DFT results

Formula; Space group; Case; Functional; Remark; Result
LuScZnIn; I4/mmm; biaxial ε_∥ = +3%, (110) plane; HSE06; -; "DOS near E_F (about ±0.2 eV) 0.529 states/eV per atom; total energy per atom referenced to zero strain 9.940 meV atom⁻¹; mean in-plane stress σ_∥ (positive = tensile) 2.425 GPa"
Ti3Fe; Immm; -; r2SCAN; -; "DOS near E_F (about ±0.2 eV) 0.969 states/eV per atom; average band velocity magnitude at E_F 2.396 10⁵ m/s"
Sc4InAl; P-6m2; -; r2SCAN+SOC; -; DOS near E_F (about ±0.2 eV) 1.258 states/eV per atom
AuAg2; Immm; -; TM; -; "DOS near E_F (about ±0.2 eV) 0.253 states/eV per atom; average band velocity magnitude at E_F 12.24 10⁵ m/s"
NiCu; Pmma; -; r2SCAN; -; "DOS near E_F (about ±0.2 eV) 1.061 states/eV per atom; average band velocity magnitude at E_F 2.453 10⁵ m/s"
ZnPd2In; Fm-3m; -; LAK; -; "DOS near E_F (about ±0.2 eV) 0.355 states/eV per atom; average band velocity magnitude at E_F 10.38 10⁵ m/s"
Au4AgSn3; Pmm2; [001] axis strained uniaxially by +1%; rSCAN; -; DOS near E_F (about ±0.2 eV) 0.370 states/eV per atom
TiIrCo2; P4/mmm; at the lattice parameters of TiIrPt2; SCAN; -; "DOS near E_F (about ±0.2 eV) 0.494 states/eV per atom; average band velocity magnitude at E_F 3.203 10⁵ m/s; spin polarisation near the Fermi level -54.22 %; maximum site-projected spin moment 1.692 μ_B"
GeTaSi2C3Sn; Cm; -; r2SCAN+SOC; -; DOS near E_F (about ±0.2 eV) 0.347 states/eV per atom
TiPdNiAl; F-43m; -; OFR2; -; "DOS near E_F (about ±0.2 eV) 0.836 states/eV per atom; average band velocity magnitude at E_F 3.201 10⁵ m/s"
ordered Mg1.5Cd0.5Cu; P4/mmm; -; HSE06; doubtful: it relaxed to a cell whose proportions differ from the given one's by over 8%; DOS near E_F (about ±0.2 eV) 0.231 states/eV per atom
Pt2Si; Fm-3m; -; HSEsol; -; "DOS near E_F (about ±0.2 eV) 0.469 states/eV per atom; average band velocity magnitude at E_F 6.445 10⁵ m/s"
L12 Pt3Mg; -; -; AM05; doubtful; "DOS near E_F (about ±0.2 eV) 0.911 states/eV per atom; average band velocity magnitude at E_F 4.121 10⁵ m/s"
C54-TiSi2; -; biaxial ε_∥ = +0.8%, (100) plane; LDA; -; DOS near E_F (about ±0.2 eV) 0.382 states/eV per atom
Pd5Sn; C2/m; -; HSE06; -; DOS near E_F (about ±0.2 eV) 0.368 states/eV per atom
NbWMo4; Cmm2; -; PBEsol+SOC; -; DOS near E_F (about ±0.2 eV) 0.523 states/eV per atom
Ti3Sn; Pm-3m; -; WC; -; DOS near E_F (about ±0.2 eV) 1.498 states/eV per atom
gray tin (Sn); -; biaxial ε_∥ = +1.2%, (001) plane; TM; -; "DOS near E_F (about ±0.2 eV) 0.044 states/eV per atom; total energy per atom referenced to zero strain 1.285 meV atom⁻¹; mean in-plane stress σ_∥ (positive = tensile) 0.753 GPa"
Mg4Pd3In; P4/mmm; -; r2SCAN+D3(BJ); -; DOS near E_F (about ±0.2 eV) 0.326 states/eV per atom
MoIr5; Cmmm; at 12 GPa; HSE12s; -; DOS near E_F (about ±0.2 eV) 0.474 states/eV per atom
YbPd2Si2; I4/mmm; on the lattice of YbNi2Si2; r2SCAN+rVV10; doubtful: the average over energy may be far from the value at the Fermi level itself, and can even change the other way; DOS near E_F (about ±0.2 eV) 1.050 states/eV per atom
ZrTiC; P-62m; -; LAK; -; DOS near E_F (about ±0.2 eV) 0.490 states/eV per atom
CaLa2Ga3; P4/mmm; -; BEEF-vdW; -; "DOS near E_F (about ±0.2 eV) 0.797 states/eV per atom; G_VRH 22.78 GPa; Young's modulus E in the Hill approximation 58.26 GPa; C11 64.61 GPa; C12 28.09 GPa; C13 38.74 GPa"
La2NiZnC; P4/mmm; -; r2SCAN; -; "DOS near E_F (about ±0.2 eV) 0.812 states/eV per atom; isotropically averaged Drude plasma energy 4.320 eV; basal-plane Drude plasma energy ħω_p 3.799 eV; intraband plasma energy for polarisation parallel to the c axis 5.208 eV; ρ × λ (directional average) 12.58 10⁻¹⁶ Ω m²; basal-plane resistivity scaling figure of merit (ρ_0λ) 17.05 10⁻¹⁶ Ω m²"